First-principles data

The (10-10) surface of La3RhNi2Sn3 intermetallic (P-62m) (t_film = 19.2 Å) was studied in HSE06 (remark: doubtful: it includes the strain energy of another functional's geometry), where its γ_surf equals 1.1 J m-2.